HSE06 (partly with r2SCAN force constants) + T-matrix and Boltzmann transport gives Mg on C's site in 3C-SiC (F-43m) (charge +4, Mg relaxed off the site, like an interstitial beside a vacancy, no free-carrier scattering, 1e20 defects/cm³) (remark: the same calculation in r2SCAN missed its lab check on dopants that give free carriers; the defect's scattering is probably a little low; may not be converged in the phonon mesh; from a small supercell, whose images affect the defect strongly) a lattice thermal conductivity at 300 K (free paths limited by boundaries to 20 nm) of 26.8 W/(m K), a lattice thermal conductivity at 300 K (free paths limited by boundaries to 100 nm) of 52.3 W/(m K) and a lattice thermal conductivity at 300 K (free paths limited by boundaries to 1000 nm) of 80.3 W/(m K).